Computed values

* AlB2-type MnB2 (space group P6/mmm): LAK longitudinal speed of sound 8.91 km/s, transverse speed of sound 5.70 km/s, Debye temperature 909 K; vs experiment: Debye temperature = 632 K (calorimetric, low-temperature specific heat)
* CdI2-type nickel ditelluride: revPBE longitudinal speed of sound 2.88 km/s, transverse speed of sound 1.53 km/s, Debye temperature 161 K